Simulation summary

| Formula | System | Functional | Remark | Thermochemical threshold energy at 0 K [eV] |
|---|---|---|---|---|
| gas-phase electron-impact dissociative ionization SeCl(SH) + e⁻ → Cl⁺ + Se(SH) + 2e⁻ | - | PBE0-D3(BJ)//ωB97X-D3(BJ) | not checked against measurements | 15.39 |
| gas-phase electron-impact dissociative ionization AlH2F + e⁻ → H⁺ + AlHF + 2e⁻ | - | CCSD(T)//ωB97X-D3(BJ) | not checked against measurements | 17.20 |
| gas-phase dissociative ionization e⁻ + InCl2(NMe3) → InCl(NMe3) + Cl⁺ + 2 e⁻ | - | PBE0-D3(BJ)//ωB97X-D3(BJ) | not checked against measurements | 15.40 |
| the gas-phase dissociative electron attachment e⁻ + AsF → As⁻ + F | - | CCSD(T)//ωB97X-D3(BJ) | not checked against measurements | 3.39 |
| reaction IrF3(g) + e⁻ → IrF2⁺(g) + F⁻(g) + e⁻ | - | ωB97M-V//ωB97X-D3(BJ) | not checked against measurements | 10.36 |
| gas-phase dissociative ionization e⁻ + MgH(NMe2) → MgH⁺ + NMe2 + 2 e⁻ | - | ωB97M-V//ωB97X-D3(BJ) | not checked against measurements | 9.81 |
| EI fragmentation MnS + e⁻ → S⁺ + Mn + 2e⁻ in the gas phase | - | r2SCAN-D4//ωB97X-D3(BJ) | not checked against measurements | 14.14 |
| gas-phase dissociative ionization e⁻ + Mo(Me-amd) → Mo⁺ + Me-amd + 2 e⁻ | Me-amd: N,N'-dimethylacetamidinato | r2SCAN-D4//ωB97X-D3(BJ) | not checked against measurements | 9.96 |
| the gas-phase dissociative ionization e⁻ + MoClBr3 → MoClBr2⁺ + Br + 2 e⁻ | - | ωB97M-V//ωB97X-D3(BJ) | not checked against measurements | 11.55 |
| gas-phase DEA reaction PF2Br + e⁻ → PFBr⁻ + F | - | PBE0-D3(BJ)//ωB97X-D3(BJ) | not checked against measurements | 3.85 |
| gas-phase dissociative electron attachment e⁻ + SiI(NMe2)3 → Si(NMe2)3⁻ + I | - | ωB97M-V//ωB97X-D3(BJ) | not checked against measurements | 2.48 |
| gas-phase dissociative ionization e⁻ + nOctSH → CH3CH2CH2CH2CH2CH2CH2CH2⁺ (rearranged) + SH + 2 e⁻ | parent molecule: 1-octanethiol | PBE0-D3(BJ)//ωB97X-D3(BJ) | not checked against measurements | 9.87 |
| gas-phase dissociative ionization e⁻ + TiCl(OEt) → Ti(OEt) + Cl⁺ + 2 e⁻ | - | PBE0-D3(BJ)//ωB97X-D3(BJ) | not checked against measurements; a ground state's spin is unsure | 18.19 |
| gas-phase dipolar dissociation e⁻ + LaCl3(C2H4) → LaCl3⁻ + C2H4⁺ + e⁻ | - | PBE0-D3(BJ)//ωB97X-D3(BJ) | not checked against measurements | 9.42 |
| gas-phase dissociative ionization e⁻ + AlH(iPr) → AlH⁺ + iPr + 2 e⁻ | - | PBE0-D3(BJ)//ωB97X-D3(BJ) | not checked against measurements | 9.71 |
| gas-phase ion-pair formation e⁻ + PhCN → Ph⁺ + CN⁻ + e⁻ | parent molecule: benzonitrile | B2GP-PLYP-D3(BJ)//ωB97X-D3(BJ) | not checked against measurements | 10.14 |